Calculated properties

Ca4Se3S (P4/mmm)
functional: r2SCAN+rVV10
slope of Eg versus pressure: -44.1 meV/GPa
computed change in band gap per unit volumetric strain: 2.46 eV
computed dE_g^dir/d ln V: 2.46 eV
hydrostatic bulk modulus: 55.8 GPa

Hf2Sb2S7 (Imm2)
functional: r2SCAN+rVV10
slope of Eg versus pressure: -13.2 meV/GPa
computed change in band gap per unit volumetric strain: 0.11 eV
computed dE_g^dir/d ln V: 0.64 eV
hydrostatic bulk modulus: 8.1 GPa

Al2La2GeS8 (Cmc2_1)
functional: r2SCAN
slope of Eg versus pressure: -2.1 meV/GPa
computed change in band gap per unit volumetric strain: 0.11 eV
computed dE_g^dir/d ln V: -0.94 eV
hydrostatic bulk modulus: 50.5 GPa

nickel aluminate (P4_122)
functional: r2SCAN+U
slope of Eg versus pressure: 4.8 meV/GPa
computed change in band gap per unit volumetric strain: -1.08 eV
computed dE_g^dir/d ln V: -1.03 eV
fractional change in magnetic moment per fractional change in volume: 0.01
hydrostatic bulk modulus: 228 GPa

MnZnGeO4 (Pnma)
functional: r2SCAN+U
slope of Eg versus pressure: -22.1 meV/GPa
computed change in band gap per unit volumetric strain: 2.78 eV
computed dE_g^dir/d ln V: 1.81 eV
fractional change in magnetic moment per fractional change in volume: 0.07
hydrostatic bulk modulus: 126 GPa

C12H10Cl2HgN4O2 (P2/c)
functional: r2SCAN+rVV10
slope of Eg versus pressure: -92.4 meV/GPa
computed change in band gap per unit volumetric strain: 1.51 eV
computed dE_g^dir/d ln V: 1.51 eV
hydrostatic bulk modulus: 16.4 GPa

Mo2HoKO8 (Pbcn)
functional: r2SCAN
remark: 4f levels left out
slope of Eg versus pressure: -0.7 meV/GPa
computed change in band gap per unit volumetric strain: 0.02 eV
computed dE_g^dir/d ln V: 0.02 eV
hydrostatic bulk modulus: 32.1 GPa

Ba2ZnP2 (Ibam)
functional: r2SCAN+rVV10
slope of Eg versus pressure: -62.2 meV/GPa
computed change in band gap per unit volumetric strain: 2.90 eV
computed dE_g^dir/d ln V: 2.34 eV
hydrostatic bulk modulus: 46.7 GPa